When InGa2AlSb4 (space group #12) is calculated with PBEsol, the ΘD (elastic) is 186.1 K.

We ran PBEsol on Zn4SSe2Te (space group #160) and found that its ΘD (elastic) is 271.8 K.

We ran PBEsol on BePbSn2Te4 (space group #10) and found that its ΘD (elastic) is 200.5 K.

When Pb2Sn2Se2TeS (space group Cm) is calculated with vdW-DF2, the ΘD (elastic) is 139.9 K.